Calculated properties

| Compound | Space group | Case | Functional | E_surf [J/m2] |
|---|---|---|---|---|
| monoclinic NiRu4Si5(1 0 0) | C2/m, no. 12 | 5.9 Å thick | GGA-PBEsol | 1.92 |